formula	symmetry	system	functional	remark	highest-frequency Γ mode without LO–TO splitting [cm⁻¹]	lab value
Pb2Cs2ClBr5	Fmm2	-	GGA-PBEsol	without LO-TO splitting	186	-
CdHgTe2	P-4m2	at 4 GPa	Stillinger-Weber (force field)	without LO-TO splitting	209	-
indium monoselenide (InSe)	-	atomically thin sheet	MACE-MPA-0 (machine-learned potential)	without LO-TO splitting	213	-
KMgYH6	P3m1	-	MACE-MPA-0 (machine-learned potential)	without LO-TO splitting	1313	-
PdNi4	Immm	-	PET-OMat-S (machine-learned potential)	without LO-TO splitting	256	-
Cd2SeTe	P-4m2	+3% biaxial strain in the (001) plane	Stillinger-Weber (force field)	without LO-TO splitting	237	-
ordered InP0.5As0.5	P3m1	[0001] axis strained uniaxially by -0.5%	GFN1-xTB (tight binding)	without LO-TO splitting	328	-
ordered PbS0.75Se0.25	Cmmm	biaxially strained by -1.5% in the (001) plane	GGA-PBE	without LO-TO splitting	213	-
GaIn3SbP3	R3m	biaxially strained by -1.5% in the (0001) plane	LDA	without LO-TO splitting	322	-
AlInPSb	P3m1	same cell size and shape as GaAlPSb	GGA-PBE	without LO-TO splitting	382	-
HfZrO4	Cmmm	+2% uniaxial strain along [001]	GGA-PBE	without LO-TO splitting	760	-
Sb2SeTe2	-	atomically thin sheet	GGA-PBEsol	without LO-TO splitting	187	-
titanium monosilicide (TiSi)	Cmmm	[100] axis strained uniaxially by +1%	GGA-PBE	without LO-TO splitting	350	-
TiMoCu2	P4mm	-	EAM (force field)	doubtful: it relaxed to a cell whose proportions differ from the given one's by over 8%; without LO-TO splitting	245	-
zinc-blende AlP	F-43m	-0.8% uniaxial strain along [110]	GGA-PBEsol	without LO-TO splitting	438	unstrained AlP (zincblende, F-43m): zone-centre TO phonon 54.5 meV
Sn2RbAsBr2	P-6m2	-	rev-vdW-DF2	without LO-TO splitting	156	-
Hf2GeSiS2	P-4m2	-	PET-OMat-S (machine-learned potential)	without LO-TO splitting	317	-
MoLaCdTlO6	F-43m	-	PET-OMat-S (machine-learned potential)	without LO-TO splitting	797	-
titanium(IV) sulfide (TiS2)	-	atomically thin sheet	GFN1-xTB (tight binding)	without LO-TO splitting	307	-
Pt2ThSi2	P4/nmm	biaxially strained by -3% in the (001) plane	CHGNet 0.3.0 (machine-learned potential)	without LO-TO splitting	282	-
rock-salt MgSe	Fm-3m	-	MACE-MPA-0 (machine-learned potential)	without LO-TO splitting	173	-
1T-titanium diselenide	P-3m1	-	LDA	without LO-TO splitting	315	-
Cs3ClBr2	P-6m2	-	PBEsol+D3(BJ)	without LO-TO splitting	140	-
ordered GaAs0.8Sb0.2	Cm	-	MACE-MPA-0 (machine-learned potential)	without LO-TO splitting	243	-